{"formula": "lithium zinc orthophosphate (LiZnPO4)", "sg": "I-4, tetragonal", "xc": "r²SCAN", "energy of formation [eV/atom]": -2.32}
{"formula": "Hf2N2O", "sg": "C2/m, monoclinic", "xc": "HSE", "remark": "without LO-TO splitting", "top optical phonon [cm-1]": 696}